{"formula": "Cd-Ag compound Cd3Ag", "sg": "Cmmm", "xc": "r²SCAN", "DOS near EF (about ±0.2 eV) [states/eV per atom]": 0.289, "average electron speed at the Fermi level [10⁵ m/s]": 11.45}
{"formula": "PtTe (platinum telluride)", "sg": "P63/mmc", "xc": "HISS", "DOS near EF (about ±0.2 eV) [states/eV per atom]": 0.447, "average electron speed at the Fermi level [10⁵ m/s]": 7.113}
{"formula": "Pd-Cu-Al compound Pd2CuAl", "sg": "Cmmm", "xc": "LDA (VWN)", "DOS near EF (about ±0.2 eV) [states/eV per atom]": 0.285, "average electron speed at the Fermi level [10⁵ m/s]": 7.638}
{"formula": "Ta3AsP2", "sg": "P-6m2", "xc": "r²SCAN", "DOS near EF (about ±0.2 eV) [states/eV per atom]": 0.149, "Drude plasma energy ħω_p averaged over directions [eV]": 2.083, "Drude ħω_p (ab-plane component) [eV]": 1.903, "c-axis Drude plasma frequency [eV]": 2.403, "orientationally averaged ρλ figure of merit [10⁻¹⁶ Ω m²]": 52.53, "resistivity–mean free path product in the basal plane [10⁻¹⁶ Ω m²]": 62.38}